DFT results

Formula; Space group; Case; Method; Remark; Result
monoclinic hafnium dioxide; -; Lu_Hf-Sn_Hf, charge 0, spin 1/2, about C1 symmetry, nucleus: Sn with 6 O at 2.00 to 2.13 Å, part of the defect, 2.68 Å from the atom with the most spin; DD-PBE0 on HSE06 geometries; -; net unpaired spin inside the atomic Voronoi polyhedron -0.007 electrons
4H-SiC; P63mc; Cl on C's site next to vanadium (V, which isn't a vacancy) on Si's site, 4H polytype, charge -1, spin 3/2, on the hexagonal site of C and the hexagonal site of Si, about Cs symmetry, nucleus: Si with 4 C at 1.84 to 1.91 Å, 2.78 Å from the atom with the most spin; PBEsol on HSE06 geometries; -; net unpaired spin inside the atomic Voronoi polyhedron 0.070 electrons
diamond cubic elemental silicon; -; In_Si-Ni_i, charge 0, spin 1/2, about Cs symmetry, nucleus: Si with 4 Si at 2.33 to 2.36 Å, 4.47 Å from the atom with the most spin, mean of 2 alike; PBEsol on HSE06 geometries; -; net unpaired spin inside the atomic Voronoi polyhedron 0.020 electrons
HfZrO4; Pc; W on Hf's site next to a vacancy of Hf, polar orthorhombic phase, Hf and Zr in alternate (001) planes, charge -1, spin 1/2, about C1 symmetry, nucleus: W with 7 O at 1.74 to 2.30 Å, part of the defect, 3.67 Å from the atom with the most spin; PBEsol on HSE06 geometries; this charge is never the stable one; net unpaired spin inside the atomic Voronoi polyhedron -0.001 electrons
germanium-I; -; Sb_Ge-v_Ge, at the measured lattice, charge -2, spin 1/2, about Cs symmetry, nucleus: Ge with 4 Ge at 2.46 to 2.53 Å, 2.53 Å from the atom with the most spin, mean of 2 alike; HSE06; probably depends on the cell's size; "net unpaired spin inside the atomic Voronoi polyhedron 0.064 electrons; atomic s spin population ρs (PAW sphere) 0.007 electrons; spin-up minus spin-down p occupation in the atom's PAW sphere 0.030 electrons; d-projected spin magnetization within the atom's PAW sphere 0.002 electrons"
MgO; Fm-3m; Rh on Mg's site, charge -1, spin 1, about Oh symmetry, nucleus: Rh with 6 O at 2.28 Å, part of the defect and with the most spin; PBEsol on HSE06 geometries; -; net unpaired spin inside the atomic Voronoi polyhedron 1.540 electrons
corundum (aluminium oxide); -; Pt_Al, charge -2, spin 1/2, about C1 symmetry, nucleus: Pt with 3 O at 2.01 to 2.12 Å, part of the defect and with the most spin; DD-PBE0 on HSE06 geometries; this charge is never the stable one; net unpaired spin inside the atomic Voronoi polyhedron 0.740 electrons
hafnium orthosilicate (HfSiO4); I41/amd; Co_Hf, charge -3, spin 1, about C2v symmetry, nucleus: Si with 4 O at 1.60 to 1.64 Å, 3.48 Å from the atom with the most spin, mean of 2 alike; r²SCAN on HSE06 geometries; -; net unpaired spin inside the atomic Voronoi polyhedron 0.001 electrons